First-principles data

DFT (r2SCAN) run on monoclinic Th2Ir2Pt4Ga [C2, no. 5] finished: energy of formation = -0.9 eV/atom
DFT (r2SCAN) run on monoclinic Mg2FeTi3N6 [P2/m, no. 10] finished: energy of formation = -1.4 eV/atom
DFT (r2SCAN) run on tetragonal CeCo2Si2 [I4/mmm, no. 139], ISPIN = 1 finished: energy of formation = -0.7 eV/atom
r2SCANh run on rhombohedral CaSn(SO4)3 [R3, no. 146] finished: energy of formation = -1.8 eV/atom
DFT (r2SCAN) run on hexagonal LaZr35 [P6/mmm, no. 191] finished: energy of formation = 0.0 eV/atom
HSE06+D3 run on Cd5(SH)S4Cl [Pmn21] finished: energy of formation = -0.7 eV/atom
DFT (r2SCAN) run on monoclinic Pd3Au3Hg2Cd5 [C2/m, no. 12] finished: energy of formation = -0.3 eV/atom
DFT (r2SCAN) run on CsBa11La4Au24Zn8 [P6/mmm] finished: energy of formation = -0.7 eV/atom
DFT (r2SCAN) run on Cu2SnSeS2 [Cmc21] finished: energy of formation = -0.4 eV/atom
r2SCAN+rVV10 run on trigonal ZrSeS [P-31m, no. 162] finished: energy of formation = -1.7 eV/atom
hybrid DFT (HSE06) run on monoclinic Zn2P2S6 (zinc hexathiohypodiphosphate) [C2/m, no. 12] finished: energy of formation = -0.5 eV/atom
DFT (r2SCAN) run on PdBi3 [R-3m], no spin finished: energy of formation = -0.1 eV/atom
r2SCAN+rVV10 run on tetragonal SrMnSi [P4/nmm, no. 129] finished: energy of formation = -0.5 eV/atom
DFT (r2SCAN) run on La2Al3Si3 [P3m1] finished: energy of formation = -0.6 eV/atom
DFT (r2SCAN) run on trigonal Y5Zr16N24 [P-3m1, no. 164] finished: energy of formation = -1.8 eV/atom
optB86b-vdW run on GaS2 [P-4m2] finished: energy of formation = -0.3 eV/atom
DFT (r2SCAN) run on trigonal Mg11BeB18O39 [P3m1, no. 156] finished: energy of formation = -2.8 eV/atom
DFT (r2SCAN) run on orthorhombic BaSc35As25S10 [Pmm2, no. 25] finished: energy of formation = -1.7 eV/atom
DFT (r2SCAN) run on rhombohedral Ca4Zr4N7 [R3m, no. 160] finished: energy of formation = -1.6 eV/atom
hybrid DFT (HSE06) run on Zr3Ru12AlC4 [P4/mmm] finished: energy of formation = -0.4 eV/atom
r2SCAN+rVV10 run on 4H-carborundum finished: energy of formation = -0.3 eV/atom; vs lab value: formation enthalpy -66.6 kJ/mol (4H)
DFT (r2SCAN) run on monoclinic Hf2Ta4Rh5Ir2Sb7 [C2, no. 5] finished: energy of formation = -0.7 eV/atom
DFT (r2SCAN) run on trigonal Sr3AlZrTaO9 [P3m1, no. 156] finished: energy of formation = -3.4 eV/atom
r2SCAN+rVV10 run on hexagonal Ni6HgIn [P-6m2, no. 187] finished: energy of formation = 0.1 eV/atom
hybrid DFT (HSE06) run on triclinic K12Zn5GeS12 [P1, no. 1] finished: energy of formation = -1.1 eV/atom
r2SCAN0 run on Y2NF3 [I-42d] finished: energy of formation = -3.7 eV/atom
DFT (r2SCAN) run on Sr2ZnSi2O7 [P-421m] finished: energy of formation = -3.0 eV/atom
r2SCAN+rVV10 run on rhombohedral Sr2PBr [R-3m, no. 166] finished: energy of formation = -1.8 eV/atom
HSE06+D3 run on AlSe [P63/mmc] finished: energy of formation = -0.8 eV/atom
DFT (r2SCAN) run on hexagonal KSnP [P63mc, no. 186] finished: energy of formation = -0.5 eV/atom
DFT (r2SCAN) run on NiAs-type titanium monoarsenide finished: energy of formation = -1.1 eV/atom
r2SCANh run on orthorhombic Hf3O3N2 [Cmcm, no. 63] finished: energy of formation = -3.0 eV/atom